{"compound": "Li2Si", "space_group": "R-3m, #166", "system": "temperature: 1300, phases: crystal", "method": "r²SCAN+rVV10", "mean atomic volume of the crystalline phase from first-principles MD at 1300 K [Å^3/atom]": 18.55}